Computed values

## Sr3PtGa3Ge2 (P-62m), (10-10) surface, 18.6 Å film
HSE12s results
calculated VBM–CBM gap: 0.00 eV

## CaRhSb₂ (No. 129), (100)-oriented surface, 6.5 Å thick
HSE06 hybrid DFT results
calculated VBM–CBM gap: 0.00 eV

## Pd₆Ge₂Sb (No. 189), (10-10)-oriented surface, 12.3 Å thick
HSE03 results
calculated VBM–CBM gap: 0.00 eV

## Pb₄SnSSe₄ (No. 87)
N12-SX results
calculated VBM–CBM gap: 0.67 eV

## K4AgCl5 (I4), (100) surface, 19.1 Å film
HSE06 hybrid DFT results
calculated VBM–CBM gap: 4.50 eV

## Hf4Se (I-42d), (100) surface, 12.4 Å film
HSE06 hybrid DFT results
calculated VBM–CBM gap: 0.00 eV

## Zr₂NiAsP (No. 194), (11-20)-oriented surface, 3.8 Å thick
DFT (PBEsol) results
calculated VBM–CBM gap: 0.00 eV

## Mg₂CuAl (No. 99)
DFT (PBEsol) results
calculated VBM–CBM gap: 0.00 eV

## ordered Hg₀.₅Zn₀.₅Te (No. 33)
r2SCAN meta-GGA results
calculated VBM–CBM gap: 0.60 eV

## Hf2Ti3CN4 (I4mm)
HSEsol results
calculated VBM–CBM gap: 0.00 eV

## ordered Y₃Ta₀.₅Nb₀.₅O₇ (No. 5)
HSE06 hybrid DFT results
calculated VBM–CBM gap: 4.67 eV

## InSb₂Se (No. 2), (010)-oriented surface, 7.0 Å thick
sX-LDA results
calculated VBM–CBM gap: 1.24 eV

## Ca₄S₃ (No. 166), (10-11)-oriented surface, 10.2 Å thick
DFT (PBEsol) results
calculated VBM–CBM gap: 0.00 eV

## NaIn₂I₃ (No. 71)
GW (G0W0 from PBEsol) results
calculated VBM–CBM gap: 2.49 eV

## IrPd₃ (No. 139), (100)-oriented surface, 5.8 Å thick
HSE06 hybrid DFT results
calculated VBM–CBM gap: 0.00 eV

## ordered Sr₀.₇₅Ca₀.₂₅S (No. 123)
HSE06 hybrid DFT results
calculated VBM–CBM gap: 3.44 eV